{"compound": "Ge", "system": "vanadium in an interstitial position, at the measured lattice, charge +1, spin 2, about Td symmetry, nucleus: Ge with 4 Ge at 2.45 Å, 6.33 Å from the atom with the most spin, mean of 24 alike", "method": "PBEsol on HSE06 geometries", "remark": "not a gapped ground state in this method; the isotropic part lacks core polarization", "isotropic ⁷³Ge hyperfine constant [MHz]": -1.71, "b(⁷³Ge) (hyperfine tensor with A∥ = a + 2b) [MHz]": -0.03}
{"compound": "amorphous oxide of Ga and Zn in the atomic ratio 2:1", "system": "O atom (bonded to 2 Ga and 1 Zn at 1.84 to 2.10 Å) (the higher in coupling of 2 such), quenched structure 6, no defects", "method": "r2SCAN with semicore states", "remark": "such values missed their lab check; a learned potential made the glass", "electric quadrupole coupling constant C_Q of the O-17 nucleus [MHz]": 4.41}
{"compound": "shorted capacitor of polar (Pca21) Hf0.5Zr0.5O2 (001) on Ti-ended TiN(111) and under Ta-ended TaN(111)", "system": "8 cation planes thick, ordered alloy, rock-salt TiN and rock-salt TaN strained to fit the film, abrupt single-domain model, polarization counted from cubic fluorite, polarized toward the top interface", "method": "RPBE on r2SCAN+rVV10 geometries", "remark": "not checked against measurements", "internal electric field along the film normal (positive along the polarization) [MV/cm]": 4.3}
{"compound": "amorphous In-Ga-Zn oxide (In:Ga:Zn = 1:4:1)", "system": "O atom (bonded to 2 Ga and 1 Zn; 3.97 Å from the defect) at interstitial H (charge -1; as a hydroxyl; nearest metals Zn at 2.7 Å, In at 2.7 Å, In at 3.1 Å, Zn at 3.2 Å and Ga at 3.3 Å)", "method": "LAK on r2SCAN geometries", "remark": "such values missed their lab check; a learned potential made the glass; metals trap two of the electrons, and in HSE06 such forms are almost never as stable as charge +1", "electric quadrupole coupling constant C_Q of the O-17 nucleus [MHz]": 4.95}